DFT results

| crystal | case | theory | remark | result |
|---|---|---|---|---|
| Si(100)-(2×1) with two H atoms per dimer, one at each end | O atom (in C11H21O2; bonded to H and C; donating an H bond to O) of reacted 2,2,6,6-tetramethyl-3,5-heptanedione (enol) (turned into C11H21O2 (with H from the slab, on Si)), at a coverage of 0.42/nm² | PBEsol ΔSCF on r2SCAN+rVV10 geometries | not checked against measurements; other products may be lower | core-level O 1s binding-energy shift (relative to O bonded to H and C in gaseous Hthd) -1.10 eV |
| pristine TiN(100) | reaction IMe → C5H7N2* + H* (by C-H scission, with the H going to the surface's N; IMe = 1,3-dimethylimidazol-2-ylidene), 1.16 nm² supercell, gas pressure 10 Pa | transition-state theory on r2SCAN+rVV10 | this method missed its lab check on sticking probabilities; with estimated vibrations | log₁₀ of the Arrhenius prefactor for the surface reaction starting from the adsorbed state, in s⁻¹, at 250 °C 12.2; log10 k$_{fwd}$ (k$_{fwd}$ in s⁻¹, adsorbed reactant) at 250 °C 3.5 |
| SiBrCl$_{2}$ on Si-terminated C54-TiSi$_{2}$(111) | - | rev-vdW-DF2 | this method missed its lab check | formation energy (gas-phase reference states: HCl, SiH$_{4}$, HBr, H$_{2}$) -3.30 eV |
| an adatom of H on free-standing monolayer 2H-MoS2 | - | HSE | not checked against measurements | binding energy of the free neutral atom to the sheet (positive if bound) 0.67 eV |